Simulation summary

The Ni_Zn defect (site 2 of 2) in MgZn3O4 in C2/m (x_Ni = 16.7%) was studied in rMGGAC, where its net spin moment of the cell equals 2 μB and its largest spin moment on one atom equals 1.734 μB.

The B_Te defect in NiAs-type scandium monotelluride (x_B = 25%) was studied in r2SCAN meta-GGA, where its lattice constant a equals 3.870 Å, its lattice constant c equals 7.113 Å, its mean distance from the doped site to its 6 nearest neighbours equals 2.636 Å and its change in volume per atom equals -10.11 %.

HfZrCN in I-4m2 was studied in DFT (PBEsol), where its formation energy equals -1.49 eV/atom.

The neutral V_B defect (site 3 of 4) in GaB4P4Sb in Imm2 (50-atom cell, chemical potentials of the pure elements) was studied in HSE06 hybrid DFT (remark: doubtful: it includes the strain energy of another functional's geometry), where its formation energy equals 3.64 eV.